Calculated properties

transition-state theory on optB88-vdW//r2SCAN+rVV10 gives the reaction RuCpEt(CO)2 → Ru(C5H5)Et(CO)* + CO (RuCpEt(CO)2 = dicarbonyl(cyclopentadienyl)(ethyl)ruthenium) at a full inhibitor layer of (dimethylamino)trimethylsilane (bound by SiMe3(NMe2) + H* → SiC3H9* + C2H7N; 2.8 per nm²), less one molecule per cell, on a-SiO₂ (4.1 OH/nm²) (1.45 nm² supercell, gas pressure 10 Pa) (remark: not checked against measurements; one patch of a glass that a learned potential made; the slab has a lower form; with estimated vibrations) a log10 of net reaction events per site per second at 150 °C, disregarding competing reactions of -17.6, a log10 of net reaction events per site per second at 250 °C, disregarding competing reactions of -14.4 and a log10 of net reaction events per site per second at 350 °C, disregarding competing reactions of -12.2.